| Compound | Symmetry | System | Functional | Remark | Result |
|---|---|---|---|---|---|
| SrCd$_4$ | No. 139 | at the lattice parameters of SrIn$_4$ | DFT (r2SCAN) | - | average distance from each atom to its closest neighbor 3.061 Å; mean radius of the first coordination shell around the cadmium site 2.924 Å |
| Ga$_5$PAs$_2$Sb$_2$ | No. 44 | - | vdW-DF2 | doubtful: it includes the strain energy of another functional's geometry | formation enthalpy -0.18 eV/atom |
| Ba$_3$Sc$_2$S$_6$ | No. 139 | - | DFT-PBEsol | - | V/N 26.7 A^3/atom |
| Ba$_2$Sb$_2$O$_5$ | No. 14 | - | DFT (r2SCAN) | - | V/N 18.0 A^3/atom |